{"formula": "Li2FeS2", "sg": "P3m1", "xc": "r2SCAN+rVV10", "E_f [eV per atom]": -1.05}
{"formula": "CdTe", "sg": "P42/mnm", "observed": "CdTe (β, F-43m): band gap 1.44 eV (300 K)", "xc": "r2SCAN+rVV10", "calculated minimum direct energy gap [eV]": 1.31}
{"formula": "orthorhombic LiMgN", "xc": "r²SCAN", "E_f [eV per atom]": -0.78}
{"formula": "Cr2O5", "sg": "C2/c", "xc": "r2SCAN+U", "highest magnetic moment on any atom [μ_B]": 1.74, "volume magnetization μ_0M [T]": 0.00, "magnitude of the spin polarization at the Fermi level [%]": 0.0, "energy gain of the FM state over the most stable alternative spin configuration [meV per magnetic atom]": -5.3}